r2SCAN's bands fitted to HSE06's (with spin-orbit coupling) gives ZrMoTeSeS2 (P-3m1) (temperature: 300, bands: hse06, doping: 20) a band gap of the bands used, in HSE06 with spin-orbit coupling, negative for an overlap of 0.14 eV.

r2SCAN's bands fitted to HSE06's (with spin-orbit coupling) predicts that As2S3 (Pnma) (temperature: 600, bands: hse06, doping: 21) has a band gap of the bands used, in HSE06 with spin-orbit coupling, negative for an overlap of 1.76 eV.

r2SCAN's bands fitted to HSE06's (with spin-orbit coupling) predicts that SrCdO2 (I41/amd) has a band gap of the bands used, in HSE06 with spin-orbit coupling, negative for an overlap of 2.69 eV.

r2SCAN's bands fitted to HSE06's (with spin-orbit coupling) gives YSb (P-6m2) a band gap of the bands used, in HSE06 with spin-orbit coupling, negative for an overlap of -0.06 eV.

r2SCAN's bands fitted to HSE06's (with spin-orbit coupling) gives Cu2O3 (copper(III) oxide) (Fdd2) (temperature: 600, bands: hse06, doping: 21) a band gap of the bands used, in HSE06 with spin-orbit coupling, negative for an overlap of 1.52 eV.

r2SCAN's bands fitted to HSE06's (with spin-orbit coupling) gives sulvanite-type copper tantalum telluride (temperature: 900, bands: hse06, doping: 19) a band gap of the bands used, in HSE06 with spin-orbit coupling, negative for an overlap of 1.65 eV.

r2SCAN's bands fitted to HSE06's (with spin-orbit coupling) predicts that CsRbCa2H6 (Fm-3m) (temperature: 600, bands: hse06, doping: 21) has a band gap of the bands used, in HSE06 with spin-orbit coupling, negative for an overlap of 4.33 eV.

r2SCAN's bands fitted to HSE06's (with spin-orbit coupling) predicts that full-Heusler Fe2TaAl (Fm-3m) (temperature: 600, bands: hse06, doping: 21) has a band gap of the bands used, in HSE06 with spin-orbit coupling, negative for an overlap of 1.57 eV.

r2SCAN's bands fitted to HSE06's (with spin-orbit coupling) predicts that AuSbTe (C2/c) (temperature: 600, bands: hse06, doping: 19) has a band gap of the bands used, in HSE06 with spin-orbit coupling, negative for an overlap of 0.41 eV.

r2SCAN's bands fitted to HSE06's (with spin-orbit coupling) gives half-Heusler LuPtSb (temperature: 300, bands: hse06, doping: 19) a band gap of the bands used, in HSE06 with spin-orbit coupling, negative for an overlap of 0.22 eV.

r2SCAN's bands fitted to HSE06's (with spin-orbit coupling) predicts that cubic K3Sb (Fm-3m) (temperature: 600, bands: hse06, doping: 21) has a band gap of the bands used, in HSE06 with spin-orbit coupling, negative for an overlap of 1.22 eV.

r2SCAN's bands fitted to HSE06's (with spin-orbit coupling) gives ordered HfTe0.75Se1.25 (P3m1) (temperature: 300, bands: hse06, doping: 20) a band gap of the bands used, in HSE06 with spin-orbit coupling, negative for an overlap of 0.26 eV.

r2SCAN's bands fitted to HSE06's (with spin-orbit coupling) gives Cs4Zn6Ga4SnBi12 (I-43m) (temperature: 600, bands: hse06, doping: 19) a band gap of the bands used, in HSE06 with spin-orbit coupling, negative for an overlap of 0.34 eV.

r2SCAN's bands fitted to HSE06's (with spin-orbit coupling) predicts that Ba3PbO (P63/mmc) (temperature: 300, bands: hse06, doping: 20) has a band gap of the bands used, in HSE06 with spin-orbit coupling, negative for an overlap of 0.16 eV.

r2SCAN's bands fitted to HSE06's (with spin-orbit coupling) predicts that RuPo2 (Pa-3) (temperature: 600, bands: hse06, doping: 21) has a band gap of the bands used, in HSE06 with spin-orbit coupling, negative for an overlap of 0.44 eV.

r2SCAN's bands fitted to HSE06's (with spin-orbit coupling) predicts that Al2Si7As2 (R3m) has a band gap of the bands used, in HSE06 with spin-orbit coupling, negative for an overlap of 0.08 eV.

r2SCAN's bands fitted to HSE06's (with spin-orbit coupling) gives KHf2SbSe6 (P-31m) (temperature: 600, bands: hse06, doping: 21) a band gap of the bands used, in HSE06 with spin-orbit coupling, negative for an overlap of 2.09 eV.

r2SCAN's bands fitted to HSE06's (with spin-orbit coupling) predicts that Ag3Sn2Ge3P6 (I-43m) (temperature: 300, bands: hse06, doping: 18) has a band gap of the bands used, in HSE06 with spin-orbit coupling, negative for an overlap of 0.49 eV.

r2SCAN's bands fitted to HSE06's (with spin-orbit coupling) gives ZnGaAlSiN4 (I-4) (temperature: 600, bands: hse06, doping: 21) a band gap of the bands used, in HSE06 with spin-orbit coupling, negative for an overlap of 4.21 eV.

r2SCAN's bands fitted to HSE06's (with spin-orbit coupling) gives hexagonal GST124 (temperature: 600, bands: hse06, doping: 19) a band gap of the bands used, in HSE06 with spin-orbit coupling, negative for an overlap of 0.21 eV.

r2SCAN's bands fitted to HSE06's (with spin-orbit coupling) predicts that WSi2 (P6222) has a band gap of the bands used, in HSE06 with spin-orbit coupling, negative for an overlap of 0.21 eV.

r2SCAN's bands fitted to HSE06's (with spin-orbit coupling) gives ordered Sn0.75Ge0.25 (P-4) (temperature: 300, bands: hse06, doping: 20) a band gap of the bands used, in HSE06 with spin-orbit coupling, negative for an overlap of 0.40 eV.

r2SCAN's bands fitted to HSE06's (with spin-orbit coupling) predicts that AgCu3O2 (R-3m) (temperature: 900, bands: hse06, doping: 19) has a band gap of the bands used, in HSE06 with spin-orbit coupling, negative for an overlap of 1.82 eV.

r2SCAN's bands fitted to HSE06's (with spin-orbit coupling) gives O3-NaRhO2 (temperature: 600, bands: hse06, doping: 21) a band gap of the bands used, in HSE06 with spin-orbit coupling, negative for an overlap of 3.22 eV.